low-density amorphous InGaZnO4 (5.24 g/cm³), O atom (of a hydroxyl; neighbours Zn at 1.99 Å (which has 4 O), In at 2.19 Å (4 O); H at 0.968 Å; 0.97 Å from the defect) at interstitial H (charge -1; as a hydroxyl; nearest metals In at 2.6 Å, Zn at 2.6 Å, Ga at 3.0 Å, Ga at 3.0 Å and Ga at 3.1 Å); HSE06 on r²SCAN geometries (remark: such values missed their lab check; a learned potential made the glass; metals trap two of the electrons, and in HSE06 such forms are almost never as stable as charge +1); electric quadrupole coupling constant C_Q of the O-17 nucleus: -6.54 MHz; asymmetry parameter η of the electric field gradient tensor: 0.64